First-principles data

HfSnO4 [P21/c, No. 14] by HSE06@PBE → calculated band gap E_g 4.40 eV
indium antimonide [Pa-3, No. 205] by PBEsol → calculated band gap E_g 0.00 eV [experiment: InSb (zincblende, F-43m): band gap 0.18 eV (298 K)]